Calculated properties

| Formula | Space group | System | Functional | Remark | Result |
|---|---|---|---|---|---|
| Ga6Te5Se | - | 2D sheet | HSE06 hybrid DFT | doubtful | ionization potential 5.52 eV |
| MgHgS2 | I-42d | - | r2SCAN+rVV10 | - | calculated largest energy gap near the Fermi level 1.686 eV; calculated gap between the highest occupied and lowest unoccupied levels 1.686 eV |
| (11-20) Si5C3 surface | No. 156 | 4.8 Å thick layer | MACE-MPA-0 (machine-learned potential) | - | surface energy γ 1.61 J m-2 |
| Sn6Ta6La | No. 191 | point defect La_i⁰, 26-atom supercell | vdW-DF3-opt1 | - | density of states N(E) averaged over approximately E_F ± 0.4 eV 0.466 states/eV per atom |